First-principles data

[r2SCAN with HSE06 band edges] AgTaO3 (R-3c), W on Ta's site (remark: further charges may be stable): free-to-bound emission linewidth at room temperature (hole capture in charge state 0) = 0.62 eV
[r2SCAN with HSE06 band edges] cation-ordered rock-salt trilithium niobate, W_Nb center: free-to-bound emission linewidth at room temperature (hole capture in charge state 0) = 0.73 eV